DFT results

At the DFT (r2SCAN) level, a sheet of HfZrSSe3 shows a VBM depth below vacuum of 6.11 eV.
According to HISS+SOC, a (1 0 0)-oriented surface of monoclinic Sc2In3GaN6 (C2/m, #12) (4.8 Å film) has a VBM depth below vacuum of 4.00 eV.
At the MGGAC level, a sheet of GeO shows a VBM depth below vacuum of 6.49 eV.
According to HSE12s, a sheet of monoclinic MoTlOCl4 (C2, #5) (2 layers) has a VBM depth below vacuum of 7.39 eV.